First-principles data

clean alpha-phase Al2O3(0001) substrate after HCHO adsorption, coverage 0.73 × 10¹⁴ cm⁻², molecular state by r²SCAN+rVV10 → energy of adsorption, negative when adsorption is favorable -1.72 eV
the aqueous equilibrium [Ga(NO3)(H2O)5]²⁺ + NO3⁻ ⇌ [Ga(NO3)2(H2O)4]⁺ + H2O, ligand, in any protonation state: nitrate by ωB97M-V/SMD//B3LYP-D4 with 12 explicit outer waters plus a DLPNO-CCSD(T) correction found without them (remark: the same calculation in ωB97M-V/SMD missed its lab check; the method's mean absolute error on like measurements is 2.3 log units) → log10 of the stability constant at 25 °C 1.4
C in Fd-3m, #227, B(C), zero net charge, N↑ − N↓ = 1 by PBEsol (partly with r²SCAN force constants) + T-matrix and Boltzmann transport (remark: the same calculation in r2SCAN missed its lab check; leaves out scattering by the defect's spin or reorientation; the change in the bonds probably reaches beyond the atoms calculated; rough, as its electronic state depends on the k-points; the force constants are rough; sensitive to a small gap between the defect's levels) → κ_lat(300 K) at a defect concentration of 1×10¹⁷ cm⁻³ 2310 W m-1 K-1, lattice component of the thermal conductivity at 300 K with 1 × 10¹⁸ defects per cm³ 2280 W m-1 K-1, kL (300 K, defect conc. 1e19 cm⁻³) 2040 W m-1 K-1, lattice heat conductivity for 1 × 10²⁰ defects per cubic centimetre at 300 K 1260 W m-1 K-1, lattice thermal conductivity at 300 K for a defect concentration of 1 × 10²¹ cm⁻³ 465 W m-1 K-1
bare W(110), HfCl4 adsorbed on a full inhibitor layer of p-toluidine (bound by toluidine → C7H8N* + ½ H2; 2.0 per nm²), less one molecule per cell,, 1.48 nm² cell by optB88-vdW//r²SCAN+rVV10 (remark: not checked against measurements) → adsorption energy for molecular (undissociated) adsorption, negative if favourable -3.23 eV
amorphous TiO2 surface bearing 4.1 OH groups per nm², reaction [C4H10O3P]H* + HfCl4 → [C4H10O3P]HfCl3* + HCl at a full inhibitor layer of butylphosphonic acid (bound by BuPO3H2 + OH* → PC4H10O3* + H2O; 3.4 per nm²), less one molecule per cell,, 1.46 nm² of surface per supercell by ωB97M-V//r²SCAN+rVV10 (remark: not checked against measurements; one patch of a glass that a learned potential made; the reference layer relaxed to a lower form; the separated products may be too high) → net reaction energy with reactants and products at infinite separation -1.00 eV
Si2N2O in Cmc21, vacancy of O next to interstitial H, charge -1, C1 symmetry, local vibrational mode: the 2nd highest of 2, in a phonon gap by RPBE at r²SCAN's lattice (remark: its lab check passed, but had no case like this) → wave number within the harmonic approximation 808 1/cm
amorphous oxide of In and Ga in the atomic ratio 1:1, O atom (neighbours Ga at 1.95 Å (which has 5 O), In at 2.03 Å (3 O), In at 2.17 Å (5 O); 2.75 Å from the defect) at an O vacancy (charge +1; the missing O was bonded to 1 In and 2 Ga; nearest metals In at 1.5 Å, Ga at 1.8 Å, Ga at 3.5 Å, Ga at 3.5 Å and In at 3.5 Å) by LAK on r²SCAN geometries (remark: a learned potential made the glass; this form is never the stable one in HSE06) → s-channel spin population in the atom's projector augmented-wave sphere 0.004 electrons, l = 1 projected spin population in the atom's PAW augmentation sphere 0.057 electrons
amorphous InGaZnO_x (In/Ga/Zn molar ratio 2/1/2), O atom (bonded to 2 Ga and 1 Zn; 3.61 Å from the defect) at an O vacancy (charge +2; the missing O was bonded to 1 In and 2 Ga; nearest metals Ga at 2.6 Å, In at 2.7 Å, Ga at 2.8 Å, Zn at 3.3 Å and Ga at 3.3 Å) by HSE06 on r²SCAN geometries (remark: such values missed their lab check; a learned potential made the glass) → NQCC C_Q for ¹⁷O 4.58 MHz
gaseous HfI4, name: hafnium tetraiodide by ωB97M-V//ωB97X-D3(BJ) → Hf 5d weight in the excess-electron MO of the relaxed anion 64 %, I 5p weight in the excess-electron MO of the relaxed anion 18 %, Hf 6s weight in the excess-electron MO of the relaxed anion 5 %, residual weight of the relaxed anion's extra-electron orbital after projecting out the occupied free-atom shells 12 %, rms radius of the anion orbital holding the extra electron after geometry relaxation 1.9 angstrom
Mo in Im-3m, #229, hop of a single Si impurity into an adjacent Mo vacancy, jump vector (0.5, 0.5, 0.5) in fractional coordinates, jump length 2.73 Å by DFT (PBEsol) (remark: not checked against measurements) → saddle-point energy relative to the initial state 0.45 eV
gas-phase dissociative electron attachment e⁻ + SnMe2(OMe) → SnMe2⁻ + OCH3 by B2GP-PLYP-D3(BJ)//ωB97X-D3(BJ) (remark: not checked against measurements) → 0 K thermochemical threshold energy 1.53 eV
the reaction Ru(CH2CHCHCH2)(PhEt)* + O* → Ru(cyclo[C(CH2CH2)CHCHCHCHCH])(CH2CHCHCH2)* + OH* on Ru(10-15), PhEt: ethylbenzene by harmonic transition-state theory on rev-vdW-DF2 (remark: this method missed its lab check on barriers; only an estimate, as no saddle converged; further bonds break past the saddle) → log10 k_fwd (s⁻¹ per site, unit coverages) at 200 °C -5.2, log10 k_fwd (s⁻¹ per site, unit coverages) at 300 °C -2.1, log10 k_fwd (s⁻¹ per site, unit coverages) at 400 °C 0.0
freestanding HfO2 membrane with (011) faces and 8 cation layers, derived from the polar oIII polymorph (Pca2_1), polar axis c, with 1 × (O²⁻ added on the positive face and O²⁻ taken off on the negative face) per 37 Å² cell by HSE06 on r²SCAN+rVV10 geometries (remark: not checked against measurements; it may have no barrier to the lower form; only metastable) → E_vac(P+ face) − E_vac(P− face) 1.81 eV
gaseous Mo(NtBu)F⁻, triplet, anion of: (tert-butylimido)fluoromolybdenum by B2GP-PLYP-D3(BJ)//ωB97X-D3(BJ) (remark: the singlet is spin-contaminated, so the true gap is probably about twice this; spin-contaminated) → singlet energy relative to the triplet (without ZPE) 0.27 eV
SiGe cluster model GeH(SiH3)F-H undergoing Ge-H oxidation by H2O2 in water, 3 further explicit waters, etchant at 1 mol/L, a second alternative to the lowest path found, multistep oxidation by ωB97M-V/SMD//B3LYP-D4 (remark: this method missed its lab check; rough, as a constrained structure stands in for a saddle; a closed shell was kept, though an open one is lower; probably too high, as this functional overestimates saddles with a long O-O bond; ωB97M-V's barriers for Ge and SiGe are far above those from measured etch rates) → Gibbs free energy barrier at 25 °C (largest rise from the reactants or any preceding minimum) 175.8 kJ/mol
a regular Zn-O bond near the interface of amorphous Al2O3 on amorphous In3GaZn2O8, 0.6 Å into the amorphous In3GaZn2O8 from interface 2, total charge 0, reaction: Zn-O + H2 → Zn-H + H-O by HSE06 + transition-state theory with a kT/h prefactor (remark: one path at one site in one model; may include a change elsewhere in the stack; not checked against measurements) → decadic logarithm of the ZPVE-corrected rate constant of the reverse reaction in s⁻¹ at 125 °C -1.2, decadic logarithm of the ZPVE-corrected rate constant of the reverse reaction in s⁻¹ at 400 °C 4.8